Within r2SCAN+rVV10, tungsten diphosphide (WP2) in Cmc2_1, orthorhombic is found to have a density of states within about 0.4 eV of the Fermi level of 0.168 states/eV per atom.
Within r²SCAN, a neutral palladium-on-cobalt antisite defect (next to 1 Pd and 6 Te) in Co2NiPdTe6 in R3, rhombohedral (30-atom cell) (remark: doubtful: it relaxed to a cell whose proportions differ from the given one's by over 8%) is found to have a density of states within about 0.4 eV of the Fermi level of 0.589 states/eV per atom.
Within r2SCAN+SOC, Hf4Ru5Y in P4/mmm, tetragonal is found to have a density of states within about 0.2 eV of the Fermi level of 0.213 states/eV per atom.
Within rev-vdW-DF2, a thin film exposing the (100) face of As2Au4Ba (about 12 Å thick (on the ordered crystal's own axes), with Hg for the outermost Au) is found to have a work function of 4.46 eV.
Within r²SCAN, a lead dopant on a silver site (site 1 of 2) in silver ditungstate (Ag2W2O7) in P-1, triclinic (1 in 8) is found to have a lattice constant a of 6.005 Å, a lattice constant b of 7.077 Å, a lattice constant c of 7.768 Å, a mean distance from the doped site to its 3 nearest neighbours of 2.395 Å and a change in volume per atom of 0.988 %.
Co3NRh in Pm-3m, cubic was studied in LDA, where its density of states within about 0.4 eV of the Fermi level equals 1.427 states/eV per atom, its spin polarisation near the Fermi level equals -38.32 % and its largest spin moment on one atom equals 1.443 μB.
Within r2SCAN+SOC, an AgPt2Te3(0001) slab in P-3m1, trigonal (15.5 Å film) (remark: doubtful: it includes the strain energy of another functional's geometry) is found to have a surface energy of 0.16 J/m2.
Within HSE, a Cu2GaMg3Y3(10-10) slab in P-62m, hexagonal (19.3 Å film) is found to have a work function of 3.16 eV.
Within r2SCAN+SOC, a hafnium dopant on a niobium site in Ir3NbY2 in P6_3/mmc, hexagonal (1 in 6) is found to have a density of states within about 0.4 eV of the Fermi level of 0.620 states/eV per atom.
a Br2TaTe2(110) slab in C2/m, monoclinic (11.1 Å film) was studied in HSE, where its density of states within about 0.2 eV of the Fermi level equals 0.347 states/eV per atom.
a N2TiZr2(001) slab in C2/m, monoclinic (11.3 Å film) was studied in optB88-vdW, where its computed band gap equals 0.00 eV.
GaSi2Ti5 in I4/mcm, tetragonal was studied in r²SCAN, where its density of states within about 0.4 eV of the Fermi level equals 1.040 states/eV per atom.